Simulation summary

Si(111) capped by a monolayer of H, one on each topmost Si, etch step (*Si)3SiF + HF(g) + NH3(g) → (*Si)2SiF2 + *SiH + NH3(g) (HF breaking the Si-Si back bond, with NH3 as the proton's relay), surface area of 1.15 nm² per cell; ωB97M-V//r2SCAN+rVV10 (remark: r2SCAN+rVV10 missed its lab check on barriers; a higher saddle may lie on the way; the saddle covers only a later part of the step); activation energy Ea, referenced to the adsorbed state: 1.68 eV; apparent activation barrier relative to the separated reactants: 0.80 eV
a-Al2O3 slab with 7.2 surface OH per nm², reaction O-[C3H7Cl2Si]* + MoCl5 → O-MoCl4* + [C3H7Cl2Si]Cl at a full inhibitor layer of trichloro(propyl)silane (bound by Si(nPr)Cl3 + H* → SiC3H7Cl2* + HCl; 2.7 per nm²), 1.11 nm² slab cell, gas phase at 10 Pa; transition-state theory on r2SCAN+rVV10 (remark: not checked against measurements; one patch of a glass that a learned potential made; the slab has a lower form; with estimated vibrations); lg(r_net / s⁻¹) per site, competing pathways excluded, T = 250 °C: -10.7; lg(r_net / s⁻¹) per site, competing pathways excluded, T = 400 °C: -8.8; lg(r_net / s⁻¹) per site, competing pathways excluded, T = 550 °C: -7.6
polar orthorhombic (Pca21) ZrO2 with Ti on 12.5% of the cation sites, stress-free, one quasi-random Zr28Ti4O64 cell, lowest unconstrained path found for polarization reversal in 32 formula units; r2SCAN+rVV10; volume per cation site at the transition state: 33.77 Å3; calculated energy band gap (at the transition state): 3.67 eV
unterminated Ru(0001) vs. β-Si3N4(0001) functionalized with OH at 6.0/nm² and NH at 6.0/nm², initial uptake of (1,3-cyclohexadiene)(p-cymene)ruthenium with no inhibitor, partial pressure of the precursor: 10 Pa; transition-state theory on optB88-vdW//r2SCAN+rVV10 (no better than guessing on published processes) (remark: r2SCAN+rVV10 missed its lab check on sticking probabilities; first steps on ideal surfaces, not a film's selectivity; the limits are for a further step that takes 1 s or no time; the slab has a lower form; this approach missed its lab check on selectivity; uptake on Ru(0001) may be too high; uptake on hydroxylated Si3N4 may be too low); lower limit of log10 of the uptake rate on Ru(0001) over that on hydroxylated Si3N4 at 150 °C: 11.1; lower limit of log10 of the uptake rate on Ru(0001) over that on hydroxylated Si3N4 at 250 °C: 10.0; lower limit of log10 of the uptake rate on Ru(0001) over that on hydroxylated Si3N4 at 350 °C: 9.3; upper bound on log₁₀(r_Ru(0001)/r_Si3N4) for hydroxylated Si3N4 at 150 °C: 14.4; upper bound on log₁₀(r_Ru(0001)/r_Si3N4) for hydroxylated Si3N4 at 250 °C: 15.5; upper bound on log₁₀(r_Ru(0001)/r_Si3N4) for hydroxylated Si3N4 at 350 °C: 16.3
interstitial C at the Σ11 (113)[1-10] symmetric tilt grain boundary in L12 Al3Sc, most stable interstitial site, solute coverage of 1 atom per 1.11 nm²; r2SCAN (remark: not checked against measurements); energy of the segregated solute minus that of the solute at an interstitial site in bulk Al3Sc: -0.43 eV
the reaction Rh(acac)3* + H* → Rh(acac)2* + Hacac* on Rh(111) precovered with 5.1 H per nm², 1.57 nm² cell, Hacac: acetylacetone (enol), acac: acetylacetonate; rev-vdW-DF2 (remark: the barrier may be too low, as DFT didn't follow the whole path; DFT didn't follow the whole path); Rh–O distance in the transition state, breaking bond: 2.28 Å; O-H bond length in the transition state (forming bond): 0.98 Å; transition-state imaginary-mode wavenumber with immobile slab atoms, sign dropped: 128 cm-1; Q_ads^TS (Bader, net): -0.54 e; ZPE difference between transition state and initial state: 0.07 eV
intermediate species in Hf–O bond rupture via HCl attack on Hf(OH)2F-OHf(OH)3 (a molecular model of HfO2) in aqueous medium, 3 further explicit waters, etchant at 1 mol/L, its parts already together, a path on which the metal first binds the new group; at this point: with the bond whole and a new group other than water on the metal; B3LYP-D4/C-PCM; hafnium–oxygen separation along the bond to the leaving group: 2.187 Å; new-bond length d(Hf–Cl): 2.567 Å; entering group–reaction centre–leaving group bond angle: 84 °
θ-copper dialuminide in No. 140, vanadium substitutional on Cu; r2SCAN (remark: not checked against measurements); V_rel: 6.7 Å3; on-site magnetic moment of the solute: 1.5 μB; defect-induced magnetic moment change ΔM: 1.7 μB; strain derivative of the formation energy under tensile biaxial strain in the (001) plane: -85 meV/%; formation energy change per unit tensile strain under [100] uniaxial stress: -27 meV/%
InMe3 adsorbed on bare Ge(100), with buckled dimers (p(2×2)), coverage 0.78 per nm², reacted: split into InC2H6 (on Ge) and CH3 (on Ge), 1 In-C bond opened; r2SCAN+rVV10; shortest In(adsorbate)-Ge(surface) bond length: 2.60 Å; shortest C(adsorbate)-Ge(surface) bond length: 1.97 Å
β-trisilicon tetranitride, Ti_i, charge +1, spin 3/2, about S6 symmetry, nucleus: Ti with 6 N at 2.43 Å, part of the defect and with the most spin; PBEsol on HSE06 geometries (remark: transition-metal guests' couplings missed their lab check; much of the isotropic part may be the PAW potential's error; the orbital term is left out, and may be large); A_iso(⁴⁷Ti): -1.24 MHz
atomic Cl on the unpassivated (-111) facet of m-HfO2, 0.76/nm² coverage; r2SCAN+rVV10; surface distortion energy: 2.11 eV; interaction energy of the deformed adsorbate and surface: -3.85 eV; non-local van der Waals contribution to the adsorption energy: -0.21 eV; ΔZPE_ads: 0.03 eV; maximum harmonic frequency of the adsorbate: 275 cm-1
[WO2(C2H4NO2)(OH)(H2O)] dissolved in water, octahedral, singlet, ligand bound by 1 O on N and 1 carbonyl O, protonated at amide N; ligand, in any protonation state: acetohydroxamate; B3LYP-D4/C-PCM with 12 explicit outer waters; mean bond length from W to the ligand's O on N: 2.058 Å; mean bond length from W to the ligand's carbonyl O: 2.211 Å; average tungsten–oxo bond length: 1.750 Å; average W–O distance to the hydroxo ligands: 1.880 Å; average W–OH₂ bond length: 2.269 Å; number of hydrogen bonds accepted from the solute by outer-shell water molecules: 4